First-principles data

* C12H6N2O2S (P2_1/c): HSE06+D3 minimum first-shell distance around H 1.079 Å, longest H bond length in the first coordination shell 1.083 Å